Calculated properties

Crystal	Symmetry	Functional	Remark	Static dielectric constant κ
Cd1 Hg1 S3 Se1 Zn2	Cm	DFT (PBEsol)	doubtful	11.7
RbNaMg2P2	P4mm	DFT (PBEsol)	doubtful	14.1